formula; case; theory; remark; frozen-geometry removal energy E_rem of neutral InF [eV]
a-InGaZnO4 dosed with 3.4 HF per nm², starting from the bare surface; recoil ejection of InF from the surface, outward momentum normal to the surface imparted to the entire InF moiety, attached via 4 In–O bonds with its In lying 1.92 Å beneath the topmost atom, 1.16 nm² simulation cell, 0 K; PBEsol on r2SCAN geometries; "not checked against measurements; a learned potential made the glass"; 7.62